DFT results

## tetragonal CoBa₂SbO₆ (I4/mmm)
r2SCAN+U results
in-plane (ab) hole effective mass: 1.5 m_e
effective hole mass along the crystallographic c axis: 25 m_e

## BiTaO4 (Pnc2)
DFT-r2SCAN results
mh* along a: 1.1 m_e
mh* along b: 2.6 m_e
effective hole mass along the crystallographic c axis: 3.2 m_e

## monoclinic NpAcRb₂Se₄ (P2/m)
r2SCAN+rVV10 results
mh* along b: 0.31 m_e
mh at 4° to the (100) plane normal: 4.2 m_e
effective mass of holes at 4° to the c-axis: 15 m_e

## monoclinic C₁₂H₁₄Cl₂I₄N₂Pb (P2₁/c)
r2SCAN+rVV10 results
effective hole mass along the crystallographic c axis: 0.49 m_e
mh* along b: 0.53 m_e